Computed values

crystal, space group, case, functional, remark, surface energy σ [J m⁻²]
Cs3Ag2Cl3Br2, "I4/mmm, #139", "(100) surface plane, 10.2 Å thin film", BEEF-vdW, doubtful: it includes the strain energy of another functional's geometry, 0.2
Ba2HgAsBi, Cmc21, "(100) surface, 9.5 Å film", PBEsol, -, 0.6
ZnAlPS, R3m, "(11-20) surface, 17.2 Å film", r²SCAN, -, 0.8
RhPt3, I4/mmm, "(100) surface, 5.8 Å film", HSE12s, doubtful: it includes the strain energy of another functional's geometry, 2.1
ZrCuGeAs, "P4/nmm, #129", "(100) surface plane, 9.2 Å thin film", r²SCAN, -, 1.6
Fr2Tl3I5, "C2/m, #12", "(010) surface plane, 7.6 Å thin film", PBEsol, -, 0.1
WC-type hafnium monosulfide, "P-6m2, #187", "(11-20) surface plane, 11.7 Å thin film", PBEsol, -, 2.1
CaFeCoC2, "I-4m2, #119", "(100) surface plane, 8.5 Å thin film", LDA, doubtful: it includes the strain energy of another functional's geometry, 2.6
Mn2Co3Al, "Cmmm, #65", "(010) surface plane, 11.9 Å thin film", HSE06, doubtful: it includes the strain energy of another functional's geometry, 1.6
Rh5Co, "P-3m1, #164", "(10-10) surface plane, 4.6 Å thin film", HSE06, doubtful: it includes the strain energy of another functional's geometry, 2.1
Y2ScAlO6, "P21/c, #14", "(010) surface plane, 11.1 Å thin film", vdW-DF3-opt2, doubtful: it includes the strain energy of another functional's geometry, 1.6
Mg2CuNiGe2, "Ibam, #72", "(010) surface plane, 12.3 Å thin film", OFR2, doubtful: it includes the strain energy of another functional's geometry, 0.9